Calculated properties

DFT-HSE06 run on V_O–N complex near the a-HfO₂/a-Al₂O₃ interface, 0.1 Å into the a-Al₂O₃ from interface 1 (remark: one site in one model; a metastable level; includes a wider rearrangement of the stack; this method missed its lab check) finished: (+3/+2) charge transition level above the a-HfO₂ VBM = 1.31 eV, (0/-1) charge transition level above the a-HfO₂ VBM = 2.13 eV